Crystal & Functional & Remark & Migration barrier of the pair of substitutional Zr and a vacancy on Al sites (along [1-10]) [eV] & Migration barrier of the pair of substitutional Zr and a vacancy on Al sites (along [33-2]) [eV] \\
\hline
Zr diffusion along the Σ11 (113)[1-10] symmetric tilt grain boundary in fcc Al & DFT-PBEsol & the same calculation in r2SCAN missed its lab check & 0.86 & 1.40 \\